DFT results

Crystal; Space group; System; Method; Remark; Formation energy [eV per atom]
YbPd2; Fd-3m, #227; -; SCAN; -; -0.95
Pd5Cu7; C2/m, #12; -; optPBE-vdW; doubtful: it includes the strain energy of another functional's geometry; -0.09
SrPdIn; Pnma; -; SOGGA; doubtful: it includes the strain energy of another functional's geometry; -0.61
MnAu2Sn6; Immm, #71; -; MACE-MPA-0 (machine-learned potential); doubtful: it relaxed to a cell whose proportions differ from the given one's by over 8%; -0.07
CaNi2O5; Cmcm; -; r²SCAN; not the ground state; -1.30
YAuCuSi2; I-4m2; -; PET-OMAD-S (machine-learned potential); -; -0.67
TiWRu6Al4; Pmmm; -; PET-OMat-S (machine-learned potential); -; -0.61
ZrSnSSe3; Pm, #6; two-dimensional crystal, 1-layer slab; rev-vdW-DF2; -; -0.80
tetragonal yttrium niobate; -; -; LDA; doubtful: it includes the strain energy of another functional's geometry; -3.58
RbMnVBr6; P312, #149; -; GGA-PBEsol; -; -1.15
LaNi4Zn2; I4/mmm, #139; -; r²SCAN; -; -0.21
Sc3SeTeS; C2/c, #15; -; MS0; doubtful: it includes the strain energy of another functional's geometry; -1.55
Hg2Zn3Te5; R3m, #160; -; LDA; doubtful: it includes the strain energy of another functional's geometry; -0.14
TiSnS3Se; Cm; sheet, 1 layer; HSE06+D3(BJ); doubtful: it includes the strain energy of another functional's geometry; -0.83
Nb4Cr3; P6/mmm, #191; -; PET-OMat-S (machine-learned potential); -; 0.03
Hf6RuS; P-1, #2; -; GGA-PBEsol; -; -0.44